[r²SCAN+rVV10] Tl₂TeSe₄ [C2/m]: total magnetic moment per atom = 0.0 μB/atom
[r2SCAN] KNaB₂H₈ [R3̄m]: total magnetic moment per atom = 0.0 μB/atom
[r²SCAN+U] TiSc₂NiO₆ [R3]: total magnetic moment per atom = 0.2 μB/atom
[r2SCAN] NiSr₃O₅ [I4/mcm]: total magnetic moment per atom = 0.4 μB/atom